{"compound": "Rb4In2S5", "space_group": "P-1", "system": "N substituting for S (site 3 of 5), 5% N", "method": "r²SCAN+rVV10", "net spin moment of the cell [μB]": 1, "largest spin moment on one atom [μB]": 0.779}
{"compound": "In2Cu3", "space_group": "#164", "system": "neutral v_Cu (11-fold site), 45-atom supercell, Cu-rich conditions", "method": "PBEsol", "defect formation energy [eV]": 0.27}
{"compound": "PtRhIr2", "space_group": "#123", "system": "neutral Pt_Ir, 32-atom cell, chemical potentials of the pure elements", "method": "r²SCAN+SOC", "remark": "doubtful: it includes the strain energy of another functional's geometry", "defect formation energy [eV]": -0.11}
{"compound": "IrSrBN(100)", "space_group": "#129", "system": "film 13.1 angstroms in thickness", "method": "optB88-vdW", "density of states within about 0.2 eV of the Fermi level [states/eV per atom]": 0.478}